{"compound": "hydroxyl-covered wurtzite-type ZnO(0001) bearing 5.6 bridge-bonded OH groups per square nanometer", "system": "surface Zn atom (bonded to 3 O, and to N of the adsorbate; 1.2 Å below the adsorbate-free surface's top heavy atom) beside the adsorbed product of the step O-H* + Sn(NMe2)4 → O-Sn(NMe2)3* + HNMe2, coverage 0.92 × 10¹⁴ cm⁻²", "method": "r2SCAN ΔSCF on r2SCAN+rVV10 geometries", "remark": "its lab check passed, but had no case like this; the slab has an unscreened polarization field; the product may have lower forms", "Zn 2p3/2 core-level shift from the substrate line (final-state part only) [eV]": -0.03}